SiHI3* dissociation to SiHI2* and I* on Mo/Si-terminated t-MoSi2(110) / rev-vdW-DF2 (remark: this method missed its lab check; it probably has a faster way to split; further bonds break past the saddle) / activation energy (Ea) relative to the adsorbed reactant state: 0.32 eV / energy of the activated complex relative to the reactant in the gas phase: -2.76 eV
reaction CO* → C* + O* on Si-terminated TaSi2(10-12) precovered with 15.7 Si per nm², supercell area of 1.53 nm² / RPBE//rev-vdW-DF2 (remark: an adsorbed state may be short-lived; the layer has a lower arrangement that the search missed; the saddle has no imaginary mode on a rigid slab; the surface itself rearranges; the layer is metastable) / activation energy (Ea) relative to the adsorbed reactant state: 1.02 eV
loss of CH3C(CH2)CH3 from adsorbed Zr(CH3C(CH2)CH3)F3, giving ZrF3* + CH3C(CH2)CH3* on Al-terminated D023-ZrAl3(110) / RPBE//rev-vdW-DF2 / activation energy (Ea) relative to the adsorbed reactant state: 1.36 eV
bond scission of adsorbed Ni(CH3)Cl that gives NiCl* and CH3* on the Al-terminated (10-11) surface of Ni2Al3 / rev-vdW-DF2 (remark: this method missed its lab check; the saddle has no imaginary mode on a rigid slab) / activation energy (Ea) relative to the adsorbed reactant state: 0.25 eV
the reaction Si2Cl6* → 2 SiCl3* on Si-terminated CoSi2(111) precovered with 16.1 Si per nm², 1.12 nm² cell / rev-vdW-DF2 (remark: this method missed its lab check on clean surfaces' barriers; a lower path, on which other bonds change too, may exist; only an estimate, as no saddle converged) / activation energy (Ea) relative to the adsorbed reactant state: 1.38 eV / energy of the activated complex relative to the reactant in the gas phase: 0.90 eV
C2* → 2 C* on the Ir(100) surface / r2SCAN+rVV10//rev-vdW-DF2 (remark: the same calculation in rev-vdW-DF2 missed its lab check) / activation energy (Ea) relative to the adsorbed reactant state: 1.13 eV
CH3NH* dissociation into CH3* and NH* on Pt(111) / rev-vdW-DF2 (remark: this method missed its lab check) / activation energy (Ea) relative to the adsorbed reactant state: 1.78 eV
the reaction Hf(NH3)F4* → Hf(NH2)F4* + H* on Hf/N-terminated HfN(100) / optB88-vdW//rev-vdW-DF2 (remark: the same calculation in rev-vdW-DF2 missed its lab check) / activation energy (Ea) relative to the adsorbed reactant state: 1.08 eV
decomposition of surface-bound MoO2I to surface-bound MoOI and O on Mo(110) already carrying 6.2 O adatoms per nm², supercell area of 1.12 nm² / rev-vdW-DF2 (remark: this method missed its lab check on clean surfaces' barriers; the layer rearranges into a higher form than its reference, and a lower one may exist) / activation energy (Ea) relative to the adsorbed reactant state: 0.46 eV
cleavage of cyclo[CH(SiCl2)CHCHCHCH]* to cyclo[CH(SiCl)CHCHCHCH]* + Cl* on C49-TiSi2(021), Si termination, with axis lengths a < c < b / rev-vdW-DF2 (remark: this method missed its lab check) / activation energy (Ea) relative to the adsorbed reactant state: 0.26 eV
CH3CH2OH* → CH3CHOH* + H* on Rh(111) already carrying 3.0 × 10¹⁴ CH2CHCH2/cm², supercell area of 1.01 nm² / optB88-vdW//rev-vdW-DF2 (remark: the same calculation in rev-vdW-DF2 missed its lab check on clean surfaces' barriers) / activation energy (Ea) relative to the adsorbed reactant state: 0.83 eV / reverse barrier referenced to the products adsorbed separately: 0.56 eV
surface step Al(C2H5)3I* → Al(C2H5)2I* + C2H5* on aluminum/copper-terminated η2-CuAl(001), cell axes b < c < a / rev-vdW-DF2 (remark: this method missed its lab check) / activation energy (Ea) relative to the adsorbed reactant state: 0.38 eV
Si3H8* dissociation to SiH3SiHSiH3* and H* on the Co/Si-terminated CoSi(100) surface at a preadsorbed Cl coverage of 8.5 nm⁻², supercell area of 1.17 nm² / optB88-vdW//rev-vdW-DF2 (remark: the same calculation in rev-vdW-DF2 missed its lab check on clean surfaces' barriers; the surface itself rearranges; it may split as it lands; the layer rearranges into a higher form than its reference, and a lower one may exist; the barrier may be too low, as DFT didn't follow the whole path) / activation energy (Ea) relative to the adsorbed reactant state: 1.76 eV
the reaction SiH3N(C(CH3)(NCH(CH3)2))(CH(CH3)2)* → SiH2N(C(CH3)(NCH(CH3)2))(CH(CH3)2)* + H* on Ni/Si-terminated NiSi(111) / r2SCAN+rVV10//rev-vdW-DF2 (remark: the same calculation in rev-vdW-DF2 missed its lab check; a lower, chelated state may have been missed) / activation energy (Ea) relative to the adsorbed reactant state: 0.19 eV
surface reaction SiH3N(CH3)2(a) → N(CH3)2(a) + SiH3(a) on Si-terminated Mo3Si(110) with I preadsorbed at 5.9 atoms nm⁻², supercell area of 1.35 nm² / rev-vdW-DF2 (remark: this method missed its lab check on clean surfaces' barriers; the layer rearranges into a higher form than its reference, and a lower one may exist) / activation energy (Ea) relative to the adsorbed reactant state: 2.22 eV / energy of the activated complex relative to the reactant in the gas phase: 1.84 eV
CH3CNC(CH2)CH2* → CH3CNC(CH)CH2* + H* step on a θ-CuAl2(101) slab with mixed Al/Cu termination / RPBE//rev-vdW-DF2 (remark: the surface itself rearranges) / activation energy (Ea) relative to the adsorbed reactant state: 1.50 eV
AlI3* → AlI2* + I* on Ta-precovered, Al-terminated Al3Ta(110) (17.9 Ta/nm²), supercell area of 1.4 nm² / r2SCAN+rVV10//rev-vdW-DF2 (remark: the same calculation in rev-vdW-DF2 missed its lab check on clean surfaces' barriers; an adsorbed state may be short-lived; it may split as it lands; further bonds break past the saddle) / activation energy (Ea) relative to the adsorbed reactant state: 0.04 eV
surface reaction *HF → *F + *H on the Ru(0001) surface already carrying 11.8 fluorine atoms per nm², supercell area of 1.02 nm² / r2SCAN+rVV10//rev-vdW-DF2 (remark: the same calculation in rev-vdW-DF2 missed its lab check on clean surfaces' barriers; an adsorbed state may be short-lived) / activation energy (Ea) relative to the adsorbed reactant state: 1.82 eV
surface reaction Ru(CH3C(CH)C(CH2)CH3)(CO)3(ads) → Ru(CO)3(ads) + CH3C(CH)C(CH2)CH3(ads) on RuAl(110) with mixed Al/Ru termination / optB88-vdW//rev-vdW-DF2 (remark: the same calculation in rev-vdW-DF2 missed its lab check; the barrier may be far too high, as the path may not begin at the reactant's lowest pose) / activation energy (Ea) relative to the adsorbed reactant state: 0.95 eV
Ni(CH2CHCH2)2* → Ni(CH2CHCH2)(CH2CCH2)* + H* on Ni-precovered, Si-terminated NiSi2(111) (15.6 Ni/nm²), supercell area of 1.15 nm² / r2SCAN+rVV10//rev-vdW-DF2 (remark: the same calculation in rev-vdW-DF2 missed its lab check on clean surfaces' barriers; an adsorbed state may be short-lived) / activation energy (Ea) relative to the adsorbed reactant state: 0.89 eV
the reaction Si2Cl6* → SiCl2SiCl3* + Cl* on Si-terminated ZrSi2(021) (axes c < a < b) / RPBE//rev-vdW-DF2 (remark: an adsorbed state has a lower form, perhaps behind a barrier; DFT didn't follow the whole path; the reactant is unbound in this method, so this means little) / activation energy (Ea) relative to the adsorbed reactant state: 0.74 eV
N2(a) → 2 N(a) step on a Mo5Si3(110) slab with Si termination / optB88-vdW//rev-vdW-DF2 (remark: the same calculation in rev-vdW-DF2 missed its lab check) / activation energy (Ea) relative to the adsorbed reactant state: 1.36 eV / energy of the activated complex relative to the reactant in the gas phase: 0.87 eV
the reaction SiBrCH3* → SiCH3* + Br* on Si-terminated HfSi(210) (axes b < c < a) / RPBE//rev-vdW-DF2 (remark: only an estimate, as no saddle converged; the top lies below the separated reactants or products) / activation energy (Ea) relative to the adsorbed reactant state: 0.06 eV
reaction Ni(tmeda)Cl* → Ni(tmeda)* + Cl* on Al-terminated NiAl(100), tmeda: tetramethylethylenediamine / optB88-vdW//rev-vdW-DF2 (remark: the same calculation in rev-vdW-DF2 missed its lab check) / activation energy (Ea) relative to the adsorbed reactant state: 0.16 eV